Calculated properties

* CaCu₁₆Cd₇Si₈S₃₂ (space group Cm, #8): hybrid DFT (HSE06) enthalpy of formation -0.7 eV atom⁻¹
* Ho3AsS2 (space group Immm): r2SCAN+rVV10 (remark: 98% if the elements aren't told apart) area fraction of the dominant facet family in the Wulff shape 66 %
* CdInSbTe (space group R3m, #160): QSGW with the vertex quasiparticle band gap from QSGW including vertex corrections 0.89 eV, minimum direct band gap from QSGW with vertex corrections 0.89 eV
* ZnHf₆N₃ (space group P2₁/m, #11): DFT (r2SCAN) enthalpy of formation -1.2 eV atom⁻¹
* orthorhombic BaSi₂O₅: DFT (r2SCAN) modulus of elasticity in shear 36 GPa, Young's modulus (Y) 90 GPa
* (010) Ca₃V₂O₇ surface (space group Cmc2₁, #36): r2SCAN+U H adsorption energy at an anion site -0.33 eV
* AgZn2AlSe4 (space group I-42m): r2SCAN+rVV10 enthalpy of formation -0.8 eV atom⁻¹
* (100) WO₂F₂ surface (space group Pmc2₁, #26): HSE06, as a correction to r2SCAN+rVV10 ionisation energy (IE) of the most stable crystal face calculated with HSE06 9.98 eV, EA (HSE06) 6.02 eV
* Cs₂PtSb₂ (space group Cmcm, #63): r2SCAN+rVV10 enthalpy of formation -0.6 eV atom⁻¹
* Zr₃GeO₈ (space group I4̄2m, #121), ISPIN = 1: DFT (r2SCAN) modulus of elasticity in shear 64.9 GPa, Young's modulus (Y) 177 GPa
* AlGeTe3 (space group P-31m): hybrid DFT (HSE06) theoretical E_g (direct) 1.79 eV, theoretical E_g^SOC 1.47 eV
* Ir3Sn4 (space group Pnma): DFT (r2SCAN) net spin moment 0.0 μB/atom